DFT results

A surface Hf atom (bonded to 4 O and 2 H, and to Si of the adsorbate; 0.8 Å below the adsorbate-free surface's top heavy atom) beside intact adsorbed SiH4 on clean monoclinic HfO2(001) surface (coverage 0.95 per nm²) was studied in r2SCAN ΔSCF on r2SCAN+rVV10 geometries (remark: its lab check passed, but had no case like this; the surface is metastable, as it has a lower form; at best metastable, as a reacted form is lower; a bond of the surface opens; less sure for a transition metal in a compound), where its binding energy offset of the hafnium 4f7/2 photoemission peak from the substrate's own peak equals -0.09 eV, its initial-state contribution to the Hf 4f7/2 core-level shift relative to the substrate peak equals -0.19 eV and its final-state relaxation term in BE(Hf 4f7/2) − BE(substrate Hf 4f7/2) equals 0.10 eV. In and La co-doped wurtzite AlN (16.7% and 16.7% of cation sites, respectively) (stress-free, one quasi-random Al32In8La8N48 cell, single domain) was studied in r2SCAN (remark: not checked against measurements), where its C11 equals 256 GPa, its C12 equals 120 GPa, its C13 equals 97 GPa, its C33 equals 281 GPa and its C44 equals 71 GPa. Within r2SCAN+rVV10, the etch step SOCl2(g) → Cl (on 1 Ga) + SOCl (on 1 Ga and 1 N) (SOCl2 breaking its S-Cl bond) on clean GaN(10-10) surface (0.99 nm² cell) (remark: not checked against measurements; no saddle was found; the barrier from the intact adsorbed state is unknown) is found to have an activation energy relative to the start of the reaction path of 0.00 eV. Within LDA, monoclinic ZrO2, space group P21/c, with Sr on 6.25% and Ta on 12.5% of cation sites (stress-free, one quasi-random Zr26Ta4Sr2O64 cell) is found to have a mean static relative permittivity at constant strain of 20.5, a minimum principal static dielectric constant (clamped, constant strain) of 16.4, an intermediate principal value of the clamped static dielectric tensor of 21.5 and a highest principal static relative permittivity at constant strain of 23.4. Within r2SCAN, a Ga atom (bonded to 5 O at 1.89 to 2.09 Å) in amorphous Ga-Zn oxide (Ga:Zn = 5:1) (defect-free, quenched sample 8) (remark: such values missed their lab check; a learned potential made the glass) is found to have a gallium-71 quadrupolar coupling C_Q of -7.2 MHz and a η_Q of 0.64. An O atom (of a hydroxyl; neighbours Ga at 1.88 Å (which has 4 O), Ga at 1.91 Å (5 O); H at 0.984 Å; 0.98 Å from the defect) at interstitial H (charge +1; as a hydroxyl; nearest metals Ga at 2.6 Å, Ga at 2.6 Å, Ga at 2.7 Å, Ga at 3.1 Å and In at 3.3 Å) in amorphous oxide of In and Ga in the atomic ratio 1:2 (1 eV broadening, energy scale calibrated to ZnO's measured peak) was studied in LAK with a full core hole on r2SCAN geometries (remark: not checked against measurements; a learned potential made the glass; includes a lasting rearrangement of the glass), where its O K-edge XAS cross section at the maximum of the sole peak equals 1.38 Mb. A substitutional Be impurity at the Ga site in monoclinic gallium(III) oxide (tetrahedral Ga site, charge +1, no free-carrier scattering, 1e20 defects/cm³, axes b < c < a) was studied in HSE06 (partly with r2SCAN force constants) + T-matrix and Boltzmann transport (remark: the same calculation in r2SCAN missed its lab check on dopants that give free carriers; the defect's scattering is probably a little low), where its lattice contribution to the thermal conductivity parallel to a at 300 K equals 9.77 W m⁻¹ K⁻¹, its b-axis lattice thermal conductivity κ_lat at 300 K equals 15.2 W m⁻¹ K⁻¹ and its κ_ph (⊥ ab, T = 300 K) equals 13.3 W m⁻¹ K⁻¹. the reaction Ru(acac)* → Ru(CH3C(O)CHC(CH2)O)* + H* on Al/Ru-terminated RuAl(110) (acac: acetylacetonate) was studied in harmonic transition-state theory on optB88-vdW//rev-vdW-DF2 (remark: the same calculation in rev-vdW-DF2 missed its lab check on barriers), where its base-10 logarithm of the forward reaction rate constant in s⁻¹ at 200 °C equals 10.1, its base-10 logarithm of the forward reaction rate constant in s⁻¹ at 300 °C equals 10.5, its base-10 logarithm of the forward reaction rate constant in s⁻¹ at 400 °C equals 10.8 and its log10 of the backward rate constant in site⁻¹ s⁻¹ at 300 °C and unit coverages equals 7.2. a Si dangling bond (backed by three N) with added SH near the interface of Si3N4 on the polar faces of GaN (1.0 Å into the amorphous Si3N4 from interface 2, the N face, (000-1), of GaN against Si3N4) was studied in HSE06 (remark: one site in one model; the passivant doesn't stay bonded at the defect; the defect moves or rebonds away from this site), where its net magnetic moment (spin only) in charge state +4 equals 0.00 Bohr magnetons. Within r2SCAN, a substitutional S impurity at the O site in ordered Hf0.5Zr0.5O2 [#7] (on the O site with 2 Hf + 2 Zr neighbours at a mean 2.19 Å, net spin 0 μB at charge +6 and 1 μB at charge +5) (remark: it has rearranged away from the named sites; one charge is never the lowest (negative U); an unsure charge correction; a lower structure may be missing; this method missed its lab check) is found to have a (+6/+5) thermodynamic transition level above the valence band edge of 2.12 eV and a (+6/+5) thermodynamic transition level below the conduction band edge of 2.35 eV. Within PBEsol on HSE06 geometries, the H interstitial next to a vacancy in germanium-I (at the measured lattice, charge 0, spin 1/2, about Cs symmetry, nucleus: Ge with 4 Ge at 2.45 Å, 4.14 Å from the atom with the most spin) (remark: probably depends on the cell's size; sensitive to the k-mesh; rough, as it's sensitive to the k-mesh; the isotropic part lacks core polarization) is found to have an isotropic ⁷³Ge hyperfine constant of -5.21 MHz and a b(⁷³Ge) (hyperfine tensor with A∥ = a + 2b) of -1.64 MHz. Within PBEsol, a perfect crystal of hcp Ru (pulled normal to (10-11) at 0 K with the lateral lattice held and no shear, in its smallest cell, which allows no slip, tension positive) is found to have a normal stress at 0% strain of 0.0 GPa, a normal stress at 3% strain of 16.8 GPa, a normal stress at 6% strain of 29.5 GPa, a normal stress at 9% strain of 38.6 GPa, a normal stress at 12% strain of 44.8 GPa and a normal stress at 15% strain of 48.5 GPa. Within LAK on r2SCAN geometries, an O atom (bonded to 1 Ga and 3 Zn; 3.36 Å from the defect) (the higher in coupling of 2 such) at an O vacancy (charge +2; the missing O was bonded to 2 Ga and 1 Zn; nearest metals Ga at 1.9 Å, Zn at 2.2 Å, Zn at 3.3 Å, Zn at 3.5 Å and Zn at 3.5 Å) in amorphous oxide of Ga and Zn in the atomic ratio 1:5 (remark: such values missed their lab check; a learned potential made the glass; includes a lasting rearrangement of the glass) is found to have a NQCC C_Q for ¹⁷O of 2.20 MHz. aqueous W-O scission with H3PO4 as the etching species (WO2(OH)-OWO2OH cluster for WO3) (3 further explicit waters, etchant at 1 mol/L, a path on which the metal first binds the new group) was studied in LC-ωPBE-D3(BJ)/SMD//B3LYP-D4 (remark: this method missed its lab check; includes the metal's uptake of water; the metal may hold too few waters; forms with a further bridge, which can be much lower, were left out), where its Gibbs free energy of the intermediate (bond intact, new non-water ligand on the metal) relative to the separated reactants at 25 °C equals -55.6 kJ/mol, its G_rel(TS2) at 25 °C (W–O bond rupture, isolated reactants = 0) equals -4.7 kJ/mol and its relative free energy of the product complex (PC) at 25 °C, with the sum of the isolated reactants set to zero equals -29.3 kJ/mol. Within r2SCAN, a substitutional Sr impurity at the Mg site in normal spinel magnesium aluminate is found to have a Q_Bader(Sr), q = 0 of 1.55 e. Within rev-vdW-DF2, the band of the bend of CH bonded to two C and O (mixed with the umbrella of CH3 bonded to C; 3 modes per cell) at the reacting site after the step O-SiMe3* + [AlMe2(OiPr)]2 → O-Al2Me3(OiPr)2* + SiMe4 (earlier: SiMe3(NMe2) binds at O-H and loses NMe2 as HNMe2) on α-cristobalite SiO2(101) slab bearing 4.9 single silanols (≡Si-OH) per square nanometer of surface (1.6 nm² cell) (remark: not checked against measurements; the product may have lower forms) is found to have an infrared intensity per cell for polarization perpendicular to the surface of 4.2 km/mol. Within HSE06, an O vacancy near the interface of HfO2 on Ge(001) (0.2 Å into the amorphous HfO2 from interface 2, the lower (001) face of Ge against HfO2, at a site bonded to 2 Ge + 1 Hf) (remark: one site in one model; a metastable level; includes a wider rearrangement of the stack; the carrier is trapped on other atoms nearby; a lower structure may be missing; this method missed its lab check; includes rebonding) is found to have an E − E_v of Ge for the vertical +2 → +1 transition of 0.44 eV, a relaxation energy after the vertical transition from charge +2 to +1 of 0.37 eV, an E − E_v of Ge for the vertical +1 → +2 transition of -0.01 eV, a relaxation energy after the vertical transition from charge +1 to +2 of 0.09 eV and a mass-weighted atomic displacement on charge capture or emission, ΔQ (+2/+1) of 7.5 amu^½ Å. In2O3 (Ia-3) with Mo on 3.12% of the In sites (9.5×10²⁰ cm⁻³) (periodic array of neutral dopants, site beside 6 O, at the undoped r2SCAN lattice, site symmetry -3, no spin-orbit coupling) was studied in LAK on r2SCAN geometries (remark: not checked against measurements; another form is close in energy, and other methods may prefer it; dopant states pin the Fermi level, so the carrier count is an estimate), where its Mo contribution to the conduction band minimum equals 8.9 % and its E_c(minority spin) − E_c(majority spin) equals 0.069 eV. Al on Zr's site next to N on O's site in monoclinic ZrO2 [P21/c] (charge +3, spin 1/2, on the O site with 3 Zr at a mean 2.09 Å, about C1 symmetry, nucleus: Zr with 7 O at 2.07 to 2.31 Å, 3.23 Å from the atom with the most spin) was studied in r2SCAN on HSE06 geometries (remark: the isotropic part is numerically unsure by about 3 MHz; the isotropic part lacks core polarization; in a test radical the isotropic part was over 25% off the all-electron value), where its isotropic component of the ⁹¹Zr hyperfine tensor equals -19.9 MHz. An In atom (neighbours O at 2.12, 2.17, 2.18, 2.26 and 2.31 Å; H at 1.94 Å; nearest metal Zn at 3.22 Å; 1.94 Å from the defect) at interstitial H (charge -1; as H on metal; nearest metals In at 1.9 Å, In at 2.0 Å, In at 2.9 Å, In at 3.1 Å and In at 3.3 Å) in amorphous oxide of In and Zn in the atomic ratio 5:1 was studied in HSE06 on r2SCAN geometries (remark: such values missed their lab check, which had only other elements; a learned potential made the glass; usually not the lowest form at this charge; includes a lasting rearrangement of the glass), where its C_Q(¹¹⁵In) equals 188 MHz and its η_Q equals 0.59. Within r2SCAN, the O atom (of those within 4 Å) whose 1s level changes most at an O vacancy holding one H (charge +1) in amorphous InGaZnO_x (In/Ga/Zn molar ratio 1/3/2) (remark: such values missed their lab check; a learned potential made the glass; some sites include a lasting rearrangement of the glass) is found to have a mean abs(C_Q) of ¹⁷O bonded to 1 In and 2 Ga (3 sites) of 5.11 MHz and a mean magnitude of the nuclear quadrupole coupling constant C_Q of ¹⁷O over the 3 sites bonded to 1 In, 2 Ga and 1 Zn of 3.15 MHz. solid Ti(iPr-amd)2Cl2 (molecular crystal, space group P21/c, 8 formula units per primitive cell, hypothetical packing copied from the Zr analogue) was studied in r2SCAN-D4//rev-vdW-DF2 (remark: the same calculation in rev-vdW-DF2 missed its lab check on differences between like compounds; the crystal wasn't fully relaxed), where its E_sub (no ZPE or thermal corrections) equals 118.4 kJ/mol, its ΔH_sub(298 K) estimated as ΔE_static − 2RT equals 113.4 kJ/mol and its D4 dispersion contribution to the static sublimation energy equals 78.1 kJ/mol. one Sb adatom at the A step of Al(111), the step with a square microfacet was studied in transition-state theory on PBEsol with r2SCAN+rVV10's prefactor (remark: the same calculation in r2SCAN+rVV10 missed its lab check on barriers; the prefactor is assumed, and may be tenfold off), where its exchange rate per path for step descent at 25 °C equals 380000 s⁻¹, its exchange rate per path for step descent at 100 °C equals 8.6e+06 s⁻¹, its exchange rate per path for step descent at 250 °C equals 3e+08 s⁻¹ and its exchange rate per path for step descent at 400 °C equals 2.2e+09 s⁻¹. Within RPBE//rev-vdW-DF2, RuCl adsorbed on Ru/Si-terminated CsCl-type RuSi(110) precovered with 14.4 Si per nm² (0.97 nm² cell) (remark: the same calculation in rev-vdW-DF2 missed its lab check on clean surfaces; an adsorbed state may be short-lived) is found to have a formation energy w.r.t. Ru(s) + HCl(g) + H2(g) of -1.07 eV and an adsorption energy relative to that on the clean surface (positive = destabilized) of -1.44 eV.